First-principles data

Calculations on the (110) surface of SrCa2Zn3 (P4/mmm) (5.2 Å film) with r²SCAN yield an E_vac − E_F of 2.94 eV.
Calculations on Ge substituting for Al in In2AlSb3 (Cmc21) (1 in 4) with GGA-PBEsol yield a cell length a of 5.913 Å, a cell length b of 6.115 Å, a unit-cell parameter c of 17.11 Å, a mean dopant-site bond length (CN = 8) of 3.138 Å and a relative change in volume per atom of 0.301 %.
Calculations on a neutral Te-on-Mo antisite (next to 1 S, 3 Se and 2 Te) in Mo4S2Se5Te (Pm) (24-atom cell) with RS-DDH yield a computed largest spacing between adjacent energy levels near the Fermi level of 0.419 eV and a computed HOMO-LUMO gap of 0.419 eV.
With PBEsol+DMFT, we obtain for Y6NiSi2 (P-62m) a largest lasting magnetic moment of any d shell in the paramagnetic regime of 0.056 Bohr magnetons, a largest unscreened (instantaneous) d-shell local moment of 1.044 Bohr magnetons and an effective mass enhancement of 1.028.
With HSE, we obtain for alpha-NbPt3 a density of states within about 0.4 eV of the Fermi energy of 0.421 states/eV per atom.
Calculations on substitutional Si on the P site in CaAg4P2 (Cmmm) (with 8.33% silicon) with r2SCAN+D3(BJ) yield a density of states within about 0.4 eV of the Fermi energy of 0.228 states/eV per atom.
With HISS+SOC, we obtain for a freestanding sheet of ordered GaTe0.5S0.5 (P63mc) (1 layer thick) a computed smallest valence-to-conduction band gap at the same k-point of 1.728 eV.
With GGA-PBEsol, we obtain for the (110) surface of Ni3Cu (P4/mmm) (3.5 Å film) a density of states within about 0.2 eV of the Fermi energy of 1.629 states/eV per atom, a spin polarization around the Fermi energy of -76.28 % and a maximum atom-resolved spin moment of 0.771 Bohr magnetons.
With r²SCAN, we obtain for Ga4NAs3 (Amm2) a density of states within about 0.4 eV of the Fermi energy of 0.113 states/eV per atom.
Calculations on substitutional Hg on the Ga site in Ba2InGaO5 (Ima2) (1/4 substitution) with GGA-PBEsol (remark: doubtful: the moment doesn't fit the electron count, so bands are partly filled on this k-mesh) yield a net spin magnetic moment per cell of 0.777 Bohr magnetons and a maximum atom-resolved spin moment of 0.082 Bohr magnetons.
With r²SCAN, we obtain for Sr2CuSi (R3m) a cell length a of 4.221 Å and a unit-cell parameter c of 24.64 Å.
Calculations on CaMnRuP2 (F222) with GGA-PBEsol yield a volume of 15.1 Å³ per atom.
Calculations on the (311) surface of Cu3Ge (Pm-3m) (5.5 Å film) with GAM (remark: doubtful: it includes the strain energy of another functional's geometry) yield a specific surface energy of 1.37 J m-2.
With optPBE-vdW, we obtain for neutral B in an interstitial position in CaPtGa (P-6m2) (cell size N_atoms = 36) a density of states within about 0.4 eV of the Fermi energy of 0.544 states/eV per atom.
Calculations on Sr substituting for Ba (site 1 of 2) in NaBa3Ru2O9 (P-3m1) (1 in 6) with r²SCAN yield a cell length a of 5.710 Å, a unit-cell parameter c of 7.103 Å, a mean dopant-site bond length (CN = 12) of 2.820 Å and a relative change in volume per atom of -1.119 %.
Calculations on the (11-20) surface of LiCrSe2 (P-3m1) (10.9 Å thin film) with r2SCAN+rVV10 yield a net magnetization of 0.75 μB per atom.
Calculations on a neutral vacant Si site in ordered Fe3Ge0.5Si0.5 (P4/mmm) (cell size N_atoms = 32) with GGA-PBEsol yield a density of states within about 0.4 eV of the Fermi energy of 0.829 states/eV per atom, a spin polarization around the Fermi energy of -39.34 %, a net spin magnetic moment per cell of 52.51 Bohr magnetons and a maximum atom-resolved spin moment of 2.317 Bohr magnetons.
Calculations on the (100) surface of CaPdMnGe2 (I-4m2) (6.2 Å thin film) with PBEsol+DMFT yield a largest lasting magnetic moment of any d shell in the paramagnetic regime of 3.582 Bohr magnetons and a largest unscreened (instantaneous) d-shell local moment of 3.704 Bohr magnetons.
Calculations on KC (I41/acd) with N12 yield a computed largest spacing between adjacent energy levels near the Fermi level of 3.534 eV and a computed HOMO-LUMO gap of 3.534 eV.
Calculations on the (010) surface of monoclinic Cu2SiS3 (Cc) (11.0 Å thin film) with HSEsol (remark: doubtful: it includes the strain energy of another functional's geometry) yield a specific surface energy of 0.56 J m-2.
Calculations on the (100) surface of Cd4FeOSe4 (I-4) (9.1 Å film) with r2SCAN+rVV10 (remark: doubtful: it includes the strain energy of another functional's geometry) yield a specific surface energy of 0.74 J m-2.
With r²SCAN, we obtain for SrCeI4 (C2/c) a computed band gap of 0.00 eV.
With GGA-PBEsol, we obtain for the (100) surface of ordered Cd0.5Zn0.5O (Pna21) (8.8 Å thin film) an EA of 5.09 eV.
Calculations on InAl3PSb3 (Pm) with SevenNet-0 (machine-learned potential) yield a volume of 29.0 Å³ per atom.
With PET-OMat-S (machine-learned potential), we obtain for the (001) surface of Pd2Ge3 (Pnma) (9.5 Å thin film) a specific surface energy of 0.86 J m-2.
Calculations on a freestanding sheet of HfSeTe (Pm) (2 monolayers) with r2SCAN+D3(BJ) yield a density of states within about 0.2 eV of the Fermi energy of 0.071 states/eV per atom.
With GGA-PBEsol, we obtain for V substituting for Mo in Ti3MoRuCo (P4mm) (1 in 4) a density of states within about 0.4 eV of the Fermi energy of 0.835 states/eV per atom.
With vdW-DF3-opt1, we obtain for a neutral Ga interstitial in BaAuZn2Ga (I4mm) (25-atom cell) a density of states within about 0.4 eV of the Fermi energy of 0.436 states/eV per atom.
Calculations on the (10-10) surface of LiOsF6 (R-3) (4.6 Å thin film) with mBEEF yield an ionization potential of 8.32 eV.
With SCAN, we obtain for substitutional Sn on the Al site (site 2 of 5) in RuPt2Ni2Al5 (P4mm) (with 4% tin) a density of states within about 0.4 eV of the Fermi energy of 0.357 states/eV per atom.
Calculations on a sheet of TiF (R-3m) (1 layer) with r2SCAN+D3(BJ) yield an energy of cleavage of 0.45 J m-2.
With HSE, we obtain for Pt2Ni (I4/mmm) a density of states within about 0.2 eV of the Fermi energy of 0.355 states/eV per atom, a spin polarization around the Fermi energy of -19.93 % and a maximum atom-resolved spin moment of 1.325 Bohr magnetons.